First-principles data

r2SCAN+rVV10 predicts that Fm-3m ZrB12(110) on Pnma Na2S5(011) has a shortest distance across of 1.81 Å and an interface dipole of -0.311 eV.
r2SCAN+rVV10 gives a film of I4/mcm Ta5Si3 (211) on R-3m MgB9N (10-11) a shortest distance across of 2.01 Å and an interface dipole of 0.199 eV.
r2SCAN+rVV10 predicts that a film of Fm-3m Au (100) on Pm-3m ThRh3 (100), fit 2 has a shortest distance across of 2.79 Å and a contact potential of 0.360 eV.
r2SCAN+rVV10 gives a film of I4/mmm Pt2Si (100) on C2/m Gd3BiO3 (100) a shortest distance across of 1.75 Å and an interface dipole of 2.29 eV.
r2SCAN+rVV10 predicts that a film of P-6m2 WN (10-10) on Fd-3m Si (100) has a shortest distance across of 1.80 Å and an interface dipole of 0.387 eV.
r2SCAN+rVV10 predicts that a film of P6_3/mmc La (0001) on Pnnm Bi2O2S (110) has a shortest distance across of 2.34 Å and an interface dipole of 0.517 eV.
r2SCAN+rVV10 gives a film of Fm-3m Au (110) on P-3m1 La2O3 (01-11), fit 4 a shortest distance across of 2.23 Å and an interface dipole of 1.57 eV.
r2SCAN+rVV10 gives Fm-3m TiN(100) on P-421m BaS3(001) a shortest distance across of 2.60 Å and an interface dipole of -1.45 eV.
r2SCAN+rVV10 gives a film of P4/mmm FePt (001) on Cmce Ba2PdF6 (100) a shortest distance across of 1.91 Å and an interface dipole of -0.863 eV.
r2SCAN+rVV10 predicts that a film of Fm-3m YSe (100) on F-43m InP (100), fit 2 has a shortest distance across of 2.67 Å and an interface dipole of -3.54 eV.
r2SCAN+rVV10 predicts that a film of Fm-3m Au (111) on C2/c CaAl4O7 (11-1) has a shortest distance across of 2.18 Å.
r2SCAN+rVV10 gives a film of P6_3/mcm Zr5Si3 (10-10) on Fm-3m CaS (100) a shortest distance across of 2.69 Å and an interface dipole of 1.62 eV.